{"formula": "NaO₁₀Te₄Y", "sg": "P4₂/nbc", "xc": "LDA", "calculated min. direct gap [eV]": 3.18}